DFT results

## (110)-oriented tetragonal MnRh₄Sn₆ surface (I4̄2m)
r²SCAN results
surface energy: 1.29 J/m2